Computed values

## zinc-blende GaAs, Ga-site Ir, charge +1, spin 1/2, about C3v symmetry, nucleus: As with 4 Ga at 2.45 to 2.46 Å, 6.14 Å from the atom with the most spin, mean of 3 alike
HSE06 hybrid DFT results
remark: sensitive to the k-mesh; the isotropic part lacks core polarization; in a test radical the isotropic part was over 25% off the all-electron value
⁷⁵As isotropic hyperfine coupling constant a_iso: 42.6 MHz
⁷⁵As dipolar hyperfine coupling A_dip (A∥ = A_iso + 2A_dip): 5.39 MHz